Calculated properties

TaMoVCrC2 in P4mm (-2% uniaxial strain along [110]) was studied in GGA-PBEsol, where its lowest optical phonon at the zone centre (negative if imaginary) equals 141.0 cm⁻¹.
Within MACE-MPA-0 (machine-learned potential), Cr3MnAl2 in P4mm (on the lattice of Cr3MnGa2) is found to have a lowest optical phonon at the zone centre (negative if imaginary) of 126.0 cm⁻¹.